DFT results

Crystal; Space group; Functional; Heat of formation [eV atom⁻¹]
Rb2Cd2SeS2; No. 12; r²SCAN+rVV10; -1.03
Eu2IrH6; Fm-3m; r²SCAN; -0.66
CaMgCdF6; No. 102; r²SCAN; -3.47
TiTa4W; No. 12; r²SCAN; 0.00
C16H12N2O6Zn; No. 2; r²SCAN+rVV10; -0.34
La3IrBiO; No. 11; r²SCAN+rVV10; -1.69
CsKTiS3; No. 15; r²SCAN+rVV10; -1.60
La6Ag3Au; No. 11; r²SCAN; -0.32
Li2MgSbS4; No. 74; r²SCAN; -1.06
CaEuZn2Ge2; No. 164; r²SCAN; -0.64
Na3TlAs2; No. 72; r²SCAN+rVV10; -0.38
La8Ag2In; No. 12; r²SCAN; -0.21
Zr3NiBi; P21/m; r²SCAN; -0.41
FeNi4Cu2; No. 12; r²SCAN; 0.01
PbIn2S4; Pnma; r²SCAN; -0.75
MnFeSi2; No. 123; r²SCAN; -0.21
SrAg2AlSi; No. 44; r²SCAN; -0.30
Cs2WOF5; No. 107; r²SCAN+U; -2.92
KGdHgSe3; No. 63; r²SCAN+rVV10; -1.40
Chevrel-phase PrMo6Se8; -; r²SCAN; -0.86
AlSCl; C2/m; r²SCAN+rVV10; -1.50
Cs2NaCl3; No. 63; r²SCAN+rVV10; -2.23
La2MgPt3Zn4; No. 115; r²SCAN; -0.78
Ni2IBr3; No. 164; r²SCAN+U+rVV10; -0.56
YInGa2; P4/mmm; r²SCAN; -0.51
YMgZn; No. 194; r²SCAN; -0.30
Cs2LiGaAs2; Ibam; r²SCAN+rVV10; -0.72
Pa2Se4Cl; No. 46; r²SCAN+rVV10; -1.65
Ra3CeInS6; No. 167; r²SCAN+rVV10; -2.07
Fe3Al2Si; No. 164; r²SCAN; -0.20
Ir2B3; P63/mmc; r²SCAN; -0.15
La2Au4InSi3; No. 115; r²SCAN; -0.68